First-principles data

monoclinic ordered In0.375Al0.625P0.125As0.875 (No. 6), neutral Al on the As site (site 7 of 7), 32 atoms per supercell, pure elements as reference by DFT (r2SCAN) (remark: doubtful) → E_form 3.5 eV
monoclinic Mg2La3In4 intermetallic (No. 12), neutral La vacancy (site 2 of 2), 36 atoms per supercell, pure elements as reference by DFT-PBEsol → E_form 2.3 eV
rhombohedral ordered Cd0.8Zn0.2S0.2Se0.8 (No. 160), neutral S on the Se site (site 1 of 4), 30 atoms per supercell, pure elements as reference by SevenNet-l3i5 (machine-learned potential) → E_form -0.1 eV
monoclinic GaAl4B3N8 (No. 8), neutral N vacancy (site 5 of 8), 48 atoms per supercell, pure elements as reference by DFT-PBEsol → E_form 4.9 eV